| compound | case | functional | remark | segregation energy at the most stable site, relative to the most stable site in bulk Cu (negative = bound) [eV] |
|---|---|---|---|---|
| Al in the core of the Σ13 (510)[001] STGB in FCC Cu | number of solute atoms per unit GB area = 1.02 nm⁻² | RPBE | the same calculation in r2SCAN missed its lab check | -0.08 |